Computed values

| formula | symmetry | system | theory | remark | result | expt. |
|---|---|---|---|---|---|---|
| hexagonal NbS$_2$Se$_2$W | P$\bar{6}$m2, No. 187 | Br on the S site, on 1 of 8 sublattice sites | PET-OMat-S (machine-learned potential) | doubtful: it includes the strain energy of another functional's geometry | substitution energy 1.19 eV | - |
| Cs2TiPCl | P-6m2 | - | r2SCAN | - | calculated band gap 0.00 eV | - |
| cubic BaHfO$_6$SrZr | F$\bar{4}$3m, No. 216 | - | PBE | - | formation energy -3.29 eV/atom | - |
| WMoSe3Te | Pmc21 | - | PBE | doubtful: it includes the strain energy of another functional's geometry | formation energy -0.48 eV/atom | - |
| orthorhombic IrSbTe | Pca2$_1$, No. 29 | - | PBEsol | - | lattice constant a 6.414 Å; lattice constant b 6.421 Å; lattice constant c 6.410 Å; density 11.11 g/cm³; mean distance to the nearest neighbour 2.648 Å; shortest distance between two atoms 2.634 Å | IrSbTe (pyrite type, P213): density = 11.2 g/cm³ (298 K, ordered, X-ray density) |
| zinc blende niobium nitride | - | - | LDA | - | density of states within about 0.2 eV of the Fermi level 0.685 states/eV per atom; mean Fermi velocity 3.791 10⁵ m/s | - |
| ZrSnS4 | Imma | (110) surface, 7.6 Å film | PBEsol | - | ionization energy 6.14 eV | - |
| YF3 | P-3m1 | (10-10) surface, 6.8 Å film | PBE0@PBE | - | calculated smallest direct gap 10.25 eV | - |
| Sn2Si4C5Ge | Pm | - | revTPSS | - | density of states within about 0.4 eV of the Fermi level 0.087 states/eV per atom | - |
| trigonal ordered MoS$_{0.5}$Te$_{1.5}$ | P3m1, No. 156 | Sb on the S site, on 1 of 4 sublattice sites | PET-MAD-S 1.6 (machine-learned potential) | doubtful: it includes the strain energy of another functional's geometry | substitution energy 1.40 eV | - |
| rhombohedral GeSi$_{13}$ | R3m, No. 160 | - | MACE-MPA-0 (machine-learned potential) | - | bulk modulus 85 GPa | - |
| trigonal ordered MoS$_{1.5}$Se$_{0.5}$ | P3m1, No. 156 | neutral Mo self-interstitial, calculated in a cell of 24 atoms | rev-vdW-DF2 | - | largest shift of a host atom 0.981 Å | - |
| triclinic CGeSi$_3$ | P1, No. 1 | B on the C site (next to 3 Ge and 1 Si), on 1 of 6 sublattice sites | GFN1-xTB (tight binding) | - | density of states within about 0.4 eV of the Fermi level 0.117 states/eV per atom | - |
| Ta3Nb2C5 | I4/mmm | - | r2SCAN | doubtful | density of states within about 0.4 eV of the Fermi level 0.324 states/eV per atom | - |
| monoclinic ordered In$_2$Te$_{2.5}$S$_{0.5}$ | Cm, No. 8 | neutral Te-site vacancy (site 3 of 3), 30-atom cell, μ$_i$ = μ$_i$(pure element) | r²SCAN+D4 | doubtful: it includes the strain energy of another functional's geometry | formation energy 1.15 eV | - |
| trigonal Al$_2$AsInN$_2$(11$\bar{2}$0) slab | P3m1, No. 156 | thickness t = 7.0 Å | r²SCAN+D3(BJ) | - | surface energy 0.82 J/m2 | - |
| cubic Cu$_2$Na | Fd$\bar{3}$m, No. 227 | Pb on the Na site, on 1 of 8 sublattice sites | MACE-MPA-0 (machine-learned potential) | - | substitution energy -0.07 eV | - |
| monoclinic AuCa$_2$N | P2$_1$/m, No. 11 | neutral O interstitial, 32-atom cell, μ$_i$ = μ$_i$(pure element) | vdW-DF-C09 | doubtful: it includes the strain energy of another functional's geometry | formation energy -3.39 eV | - |
| rhombohedral ordered Ga$_{0.5}$Al$_{0.5}$N(11$\bar{2}$0) slab | R$\bar{3}$m, No. 166 | thickness t = 8.8 Å | HSE06@PBE | - | calculated band gap 1.55 eV | - |
| monoclinic NiPdSi$_2$ | P2$_1$/m, No. 11 | - | r2SCAN | doubtful: it includes the strain energy of another functional's geometry | formation energy -0.46 eV/atom | - |
| cubic palladium diselenide | - | - | r2SCAN | - | density of states within about 0.4 eV of the Fermi level 0.548 states/eV per atom | - |
| ZrNbCN | R3m | - | PBE | - | density of states within about 0.4 eV of the Fermi level 0.330 states/eV per atom | - |
| tetragonal perovskite potassium niobate | - | - | PBE | - | calculated widest gap near the Fermi level 1.618 eV; calculated gap between filled and empty levels 1.618 eV | - |
| rhombohedral CuSe$_2$Zn | R3m, No. 160 | - | SevenNet-0 (machine-learned potential) | - | lowest optical phonon at the zone centre (negative if imaginary) 49.13 cm⁻¹ | - |